compound & system & theory & remark & surface reaction energy ΔE, each adsorbate in its own cell [eV] \\
\hline
IrCl dissociation step (IrCl(a) → Ir(a) + Cl(a)) on Ir(111) with an existing nitrogen adlayer of 3.9 atoms/nm² & 1.03 nm² cell & rev-vdW-DF2 & this method puts whole depositions too far uphill & 1.01 \\